When L12 scandium trialuminide (no grain boundaries, completely diffuse surface scattering, orientation average) is calculated with PBEsol + a Boltzmann size-effect model (remark: not checked against measurements; its bulk resistivity comes from a calculation that missed its lab check), the line resistivity at 295 K (5 nm CD, aspect ratio 1) is 31.4 micro-ohm cm, the line resistivity at 295 K (10 nm CD, aspect ratio 1) is 18.9 micro-ohm cm, the line resistivity at 295 K (20 nm CD, aspect ratio 1) is 12.4 micro-ohm cm and the line resistivity at 295 K (50 nm CD, aspect ratio 1) is 8.55 micro-ohm cm.

When the gas-phase ion-pair formation e⁻ + SiOCl(OH) → SiOCl⁺ + OH⁻ + e⁻ is calculated with r2SCAN-D4//ωB97X-D3(BJ) (remark: not checked against measurements), the thermodynamic threshold (T = 0 K) is 12.84 eV.

When the Os_Ga defect in indium gallium zinc oxide (InGaZnO4) [P2/m] (Ga and Zn ordered in rows, charge +2, spin 1/2, about Cs symmetry, nucleus: In with 6 O at 2.15 to 2.28 Å, 3.72 Å from the atom with the most spin) is calculated with DD-PBE0 on HSE06 geometries, the CQ(¹¹⁵In) is 202 MHz and the spin density integrated over the atom's Voronoi cell is 0.000 electrons.

When the reaction [C11H19O2]* + Mo(CO)6 → [C11H19O2]Mo(CO)5* + CO at a full inhibitor layer of 2,2,6,6-tetramethyl-3,5-heptanedione (enol) (bound by Hthd + OH* → C11H19O2* + H2O; 1.8 per nm²), less one molecule per cell, on amorphous Al2O3 with 7.2 OH/nm² (at a gas pressure of 10 Pa, in a 1.11 nm² simulation cell) is calculated with transition-state theory on HSE06-D3(BJ)//r2SCAN+rVV10 (remark: not checked against measurements; one patch of a glass that a learned potential made; the slab has a lower form; with estimated vibrations), the lg(k/s⁻¹) for the reaction starting from the adsorbed state, 250 °C is -6.0.

We ran LDA on the wurtzite polymorph of AlN ((0001) film, equibiaxial strain -3% (tensile positive)) (remark: not checked against measurements) and found that its lattice constant a is 2.996 Å and its c is 5.028 Å.

When the gas-phase reaction Ti(OMe)4(NHMe2) → Ti(OMe)4 + HNMe2 is calculated with CCSD(T)//PBE0-D3(BJ) (remark: not checked against measurements), the bond-breaking enthalpy at 298 K is 72.0 kJ/mol.

When cyclo-CH2CH2CHCHCH adsorbed on Co(0001) is calculated with rev-vdW-DF2, the d_min(C–Co), adsorbate C to surface Co is 2.01 Å and the longest intra-adsorbate C-C bond length is 1.54 Å.

When a full inhibitor layer of FC6H4NH2 (bound by FC6H4NH2 → C6H5NF* + ½ H2) on bare (0001) face of ruthenium (1.57 nm² surface unit cell, packing density 2.5 molecules/nm²) is calculated with r2SCAN+rVV10, the mean N-Ru bond length to the surface is 2.14 Å, the mean C-Ru bond length to the surface is 2.29 Å, the Bader charge of the largest adsorbed moiety of a molecule, averaged over the molecules is -0.72 e and the change in the cell's dipole moment from the uninhibited surface (positive if its positive end points outward) is 0.78 e Å.

We ran optB88-vdW//rev-vdW-DF2 on the conversion of adsorbed CHC(CF3)O and adsorbed oxygen into adsorbed CC(CF3)O and adsorbed OH on Rh(211) (remark: not checked against measurements) and found that its reaction energy relative to isolated adsorbed species, without coadsorbate interactions is -0.68 eV.

When Zn-O bond cleavage in Zn(OH)(H2O)2-OIn(OH)2(H2O) (a cluster model for In, Ga, Zn or Sn oxides such as IGZO or ITO) by aqueous H3PO4 (1 M etchant, 3 more waters treated explicitly, bond from the metal to the incoming group forms first) is calculated with r2SCAN-D4/SMD//B3LYP-D4 (remark: this method missed its lab check; the metal has fewer neighbors than in many solids, so may react far more easily than its film; the metal may hold too few waters; ωB97M-V's barriers on metals are below measured ones; forms with a further bridge, which can be much lower, were left out), the ΔG‡(25 °C, largest rise from reactants or any earlier minimum) is 32.0 kJ/mol and the log10 of the per-bond transition state theory rate in s⁻¹ at 25 °C in 1 M etchant is 7.2.

We ran r2SCAN-D4/SMD//B3LYP-D4 on the process H3PO4 + SiH2(OH)(OSiH3) → P(O)(OH)2(OSiH2OH) + SiH3(OH) in the aqueous phase (1 M undissociated species in pure water, implicit solvent only) (remark: checked against only a few measurements) and found that its Gibbs free energy change for the reaction at 25 °C is 11.3 kJ/mol.

We ran RPBE on the Ru_Ag defect in metallic silver (Ag) (remark: the same calculation in PBEsol missed its lab check) and found that its defect relaxation volume is -6.3 Å3, its slope of the defect formation energy versus biaxial strain in the (111) plane (tensile positive) is 34 meV/% and its formation energy change per unit tensile strain under [100] uniaxial stress is 5 meV/%.

When an isolated MgO(100) slab of 8 cation planes built from the B1 (Fm-3m) phase (2×2 cell, with 2 × (O replaced by 2 F) on each face per 35 Å² cell) is calculated with r2SCAN+rVV10 (remark: not checked against measurements), the surface energy γ (mean of both faces, relative to the crystal and free HF and H2O at 0 K) is -0.4 J m-2, the energy relative to the bulk rock salt (Fm-3m) phase and free HF and H2O at 0 K is -55.7 meV per cation, the substitution energy per O replaced with 2 F, relative to the clean slab, with HF as reactant and H2O as by-product (negative if exothermic) is -1.850 eV, the vacuum-level difference ΔE_vac between the two sides (absolute value) is 0.01 eV and the IP − IP_bare (each from the bulk valence band edge and averaged over both faces) is 1.04 eV.

When vacancy-compensated Co-doped Pca2₁ Hf0.5Zr0.5O2, Co on 6.25% of cation sites and vacancies on 3.12% of O sites (zero external stress, single Hf15Zr15Co2O62 SQS cell, lowest-lying free (unconstrained) switching path found, 32-f.u. cell) is calculated with HSE06 on r2SCAN+rVV10 geometries (remark: not checked against measurements), the ΔEsw (switching barrier) is 25.5 meV per formula unit.

We ran PBEsol + harmonic transition-state theory on rescaled r2SCAN geometries and vibrations on interstitial bromine diffusion in copper dialuminide (CuAl2) [I4/mcm] (in the (001) plane, where transport is slowest) (remark: not checked against measurements; the small cell strains the interstitial, raising its energy; the small cell strains the saddle, raising its energy; the whole cell distorts at a saddle, so it may depend much on the cell's size; one saddle of the network is mostly a move of host atoms, with an assumed prefactor; one hop wasn't confirmed by a DFT saddle, so a barrier may be higher; most of the impurity would be trapped at vacancies, so a measured diffusivity would be lower) and found that its base-10 logarithm of the diffusivity D (m²/s) at 100 °C is -29.2, its base-10 logarithm of the diffusivity D (m²/s) at 400 °C is -18.9, its base-10 logarithm of the diffusivity D (m²/s) at 800 °C is -13.9, its diffusion Ea (local Arrhenius slope, 400 °C) is 1.74 eV and its log10 of the diffusion pre-exponential factor D0 (m²/s) at 400 °C is -5.8.

We ran PBEsol ΔSCF on r2SCAN+rVV10 geometries on a C atom (in C7H18NSi, which has no bond to the surface; bonded to 2 H, N and C; one of 2 alike) of reacted trimethyl(pyrrolidino)silane (turned into C7H18NSi (with H from the slab, with no bond to the surface)) on amorphous SiO2 with 4.1 OH per nm² (coverage 0.69 per nm²) (remark: its lab check passed, but had no case like this; one small patch, and a learned potential made the glass; the surface is metastable, as it has a lower form; other products may be lower) and found that its C 1s XPS peak position on a binding-energy scale zeroed at the adsorbate-free surface's vacuum level and calibrated with one measured line is 291.68 eV.